Simulation summary

Calculations on CrNi3Pd4 (C2/m) with r2SCAN meta-GGA yield a band centre from the Fermi level (filled shells, Cr 3d) of -1.89 eV, a band centre from the Fermi level (filled shells, Ni 3d) of -1.91 eV and a band centre from the Fermi level (filled shells, Pd 4d) of -3.28 eV.